Within PET-MAD-S 1.6 (machine-learned potential), Ga₂SbP (space group P4̄m2) is found to have a G_VRH of 37.53 GPa, an isotropic Young's modulus in the Voigt–Reuss–Hill (VRH) scheme of 93.40 GPa, an enthalpy of mixing ΔH_mix from the F4̄3m end members GaP and GaSb of 78.22 meV per atom, a Poisson's ratio (Voigt–Reuss–Hill average) of 0.244, a longitudinal wave speed cL in a polycrystal of 4.716 km/s and a transverse sound velocity vt of the polycrystalline aggregate of 2.744 km/s.